Simulation summary

A Ga atom (bonded to 4 O; 3.45 Å from the defect) at interstitial H (charge +1; as a hydroxyl; nearest metals In at 2.7 Å, In at 2.7 Å, In at 2.8 Å, Ga at 3.0 Å and Ga at 3.4 Å) in non-crystalline In-Ga oxide of metal composition In:Ga = 1:1 was studied in r2SCAN (remark: such values missed their lab check; a learned potential made the glass), where its ⁷¹Ga NMR quadrupolar coupling parameter C_Q equals 18.5 MHz and its quadrupolar asymmetry parameter ηQ equals 0.39.
Within RPBE//rev-vdW-DF2, the reaction Ir(MeCp)(chd)* + O* → Ir(MeCp)* + cyclo[CH(O)CHCH2CH2CHCH]* on Ir(100) (chd: 1,3-cyclohexadiene) (remark: an adsorbate's ring lies on the surface, and has nearly left its metal; the path may rise further; the barrier may be far too high, as the path may not begin at the reactant's lowest pose; only an estimate, as no saddle converged) is found to have a reaction barrier referenced to the separately adsorbed reactants of 1.56 eV.